DFT results

Calculations on 4H-Ag (input structure in space group P63/mmc) with SCC-DFTB (tight binding) yield a density of states within about 0.2 eV of the Fermi energy of 0.346 states/eV per atom and a Fermi-surface average of vF of 11.29 10⁵ m/s.